Computed values

Au1 Cu5 Pt6 in Immm was studied in r2SCAN+SOC, where its density of states N(E) averaged over approximately EF ± 0.4 eV equals 0.926 states/eV per atom.

The (11-20) surface plane of ordered Sr0.5Ca0.5AuZn in P-3m1 (4.5 Å film) was studied in r2SCAN+SOC (remark: doubtful: it includes the strain energy of another functional's geometry), where its surface energy equals 0.83 J/m^2.